Simulation summary

According to r²SCAN, CuSnSbS4 [Imma] has an average on-site harmonic force constant for copper of 52 N/m, an average on-site harmonic force constant for tin of 131 N/m, an average on-site harmonic force constant for antimony of 108 N/m and an average on-site harmonic force constant for sulfur of 99 N/m.
According to r²SCAN, CaIrF6 [R-3] has an average on-site harmonic force constant for calcium of 132 N/m, an average on-site harmonic force constant for iridium of 822 N/m and an average on-site harmonic force constant for fluorine of 126 N/m.